First-principles data

Q: What does PBEsol at r2SCAN's lattice give for S on O's site next to a vacancy of Si in α-quartz SiO2 (P3221) (charge 0, C1 symmetry, local vibrational mode: the 2nd highest of 2, mostly of atoms other than the defect's S, in a phonon gap) (remark: its lab check passed, but had no case like this; the defect's name may not fit its relaxed structure)?
A: The harmonic wavenumber is 898 cm-1.